Task: estimate the r2SCAN + transition-state theory with r2SCAN vibrations result for Al3Hf in I4/mmm, tetragonal (0.2 at% Al above stoichiometry, D0_22 (tI8) polymorph) (remark: this method missed its lab check on diffusion in compounds; a lower path may exist).
Answer: E_a of the formula-unit net-transport diffusivity (not tracer) at 300 °C, ⊥ c 3.36 eV, base-10 logarithm of the in-plane (basal) formula-unit diffusion coefficient for net, non-tracer transport, in cm²/s, at 100 °C -47.5, base-10 logarithm of the in-plane (basal) formula-unit diffusion coefficient for net, non-tracer transport, in cm²/s, at 300 °C -31.8, base-10 logarithm of the in-plane (basal) formula-unit diffusion coefficient for net, non-tracer transport, in cm²/s, at 400 °C -27.4, basal-plane Arrhenius prefactor of the formula-unit diffusivity for net mass transport, non-tracer 0.005 cm²/s and diffusional activation volume, net transport of stoichiometric formula units rather than tracer, in-plane (basal) 0.81 atomic volumes

Task: estimate the r2SCAN + transition-state theory with r2SCAN vibrations result for Al6Re in Cmcm (stoichiometric crystal) (remark: this method missed its lab check on diffusion in compounds; a lower path may exist).
Answer: E_a(D_f.u., ∥ a, 300 °C) for net transport of whole formula units, non-tracer 3.93 eV, log10[D_f.u. (cm² s⁻¹)] for net mass transport, not tracer diffusion, at 100 °C, ∥ a -50.7, log10[D_f.u. (cm² s⁻¹)] for net mass transport, not tracer diffusion, at 300 °C, ∥ a -32.2, log10[D_f.u. (cm² s⁻¹)] for net mass transport, not tracer diffusion, at 400 °C, ∥ a -27.1, pre-exponential factor of the net-transport (non-tracer) diffusion coefficient of whole formula units along the a axis 200 cm²/s and activation volume for net-transport (non-tracer) diffusion of whole formula units along the a axis -0.99 atomic volumes